We ran HSE06 on Ag₂SiSeTe₂ [Cmc2₁] (+0.8% equibiaxial strain in (100)) and found that its calculated E_g^dir is 1.383 eV.

We ran ωB97X on Cs₅AuO₂Te [P4/mmm] (uniaxial strain ε = -0.75% along [001]) and found that its calculated E_g^dir is 6.258 eV and its median energy of optical excitations is 12.01 eV.

We ran HSE06 on BaHOBr [P63mc] and found that its calculated E_g^dir is 5.859 eV and its hole conductivity effective mass (directional harmonic mean) is 2.020 m_e.

As measured, CuGe2P3 (E1, F-43m) has an optical gap of 0.9 eV (powder, 300 K, diffuse reflection). We ran revM11 on CuGe₂P₃ [Cc] and found that its calculated E_g^dir is 5.244 eV.

When ordered Hf₀.₅Zr₀.₂₅Ti₀.₂₅Se₂ [P2] (-1.6% equibiaxial strain in (100)) is calculated with r2SCAN+D3(BJ), the calculated E_g^dir is 0.355 eV.

We ran RS-DDH on CClN [I4mm] (under 3 GPa) and found that its calculated E_g^dir is 8.163 eV.

When Y4GaScN6 [C2/m] is calculated with MS2, the calculated E_g^dir is 1.481 eV.

We ran r²SCAN on ScAgSe₂ [R-3m] and found that its calculated E_g^dir is 1.784 eV.

We ran HSE06@PBE on HgAlInS₂Te₂ [C2] and found that its calculated E_g^dir is 1.508 eV.

When C₈H₁₀ [Pbca] is calculated with SG4, the calculated E_g^dir is 5.732 eV.

We ran PBE0 on Sc₃InSe₃S₃ [R3] and found that its calculated E_g^dir is 3.233 eV.

We ran PBEsol on ordered Sc₀.₁₂₅In₀.₇₅Ga₀.₁₂₅N [P3m1] and found that its calculated E_g^dir is 0.248 eV.

When Zr₂HfS₄Se₂ [Cm] is calculated with HSE06+D3(BJ), the calculated E_g^dir is 1.689 eV.

When Ti₆Al₂O [Fm-3m] (constrained to the Ti₆In₂O lattice) is calculated with PBEsol0 (remark: doubtful), the calculated E_g^dir is 1.070 eV.

When magnesium boron nitride [P4/mmm] (+1.5% equibiaxial strain in (100)) is calculated with PBEsol (remark: doubtful: the gap is so narrow that the bands may be crossed or inverted), the calculated E_g^dir is 0.330 eV.

We ran r²SCAN on Ba₂ZnBi₂ [Ibam] (uniaxial strain ε = -2.4% along [010]) and found that its calculated E_g^dir is 0.592 eV.